PBEsol gives a substitutional lithium impurity at the magnesium site in Mg$_{3}$Sc (Pm-3m, cubic) (substitution level 1/24) a substitution energy E$_{sub}$ of 0.33 eV.

PET-OMat-S (machine-learned potential) gives P substituting for Te in Ge4TeSe3 (R3m) (1 in 4) a substitution energy E$_{sub}$ of 0.37 eV.

PBE+D3(BJ) predicts that a substitutional bismuth impurity at the tellurium site in ordered PtSSe$_{0.5}$Te$_{0.5}$ (Pm, monoclinic) (substitution level 1/8) has a substitution energy E$_{sub}$ of 0.04 eV.

PBEsol gives a substitutional sodium impurity at the calcium site in CaMgC$_{2}$N$_{4}$ (C2/m, monoclinic) (substitution level 1/4) a substitution energy E$_{sub}$ of 3.81 eV.